Simulation summary

r2SCAN+rVV10 predicts that the 119Sn Mössbauer effect in RbSnI2Br in P21/m has a Sn isomer shift δ (vs. CaSnO3 or SnO2) of 3.65 mm/s, a Sn quadrupole splitting of 0.81 mm/s, a tin electric field gradient (Vzz) of -9.77 ×10²¹ V/m² and a tin electric field gradient (EFG) asymmetry parameter of 0.10.
r2SCAN+U gives ZnNi9O10 in P-1 a VBM offset between the two spin channels of 0.27 eV and an E_CBM(opposite spin) − E_CBM of 0.05 eV.
r2SCAN+rVV10 predicts that C13H18BrNO2S in P-1 has an effective electron mass at 8° to the c direction of 3.1 m0, a conduction-band effective mass 5° off the bc-plane normal of 9.2 m0 and an effective electron mass at 8° to the b* axis of 13 m0.
HSE06 gives CuTeF6 in P-1 a largest absolute integrated magnetization in any Cu atomic sphere of 0.83 μB.
r2SCAN predicts that Hf2Pt9Ge in P4/mmm has a DOS at EF of 0.23 per eV per atom.
r2SCAN predicts that HfTa2NbC4 in P2/m has an elastic stiffness C46 of 39.1 GPa.
r2SCAN gives Sc5Mg4Al in P4/mmm a bulk modulus K of 56 GPa.
r2SCAN with spin–orbit coupling predicts that TlBr in Cmcm has a spin splitting of the valence band of 0.00 meV, a valence-band spin-splitting coefficient α of 0.00 eV Å, a conduction-electron spin splitting of 0.00 meV and a coefficient α of the linear-in-k spin splitting in the conduction band of 0.00 eV Å.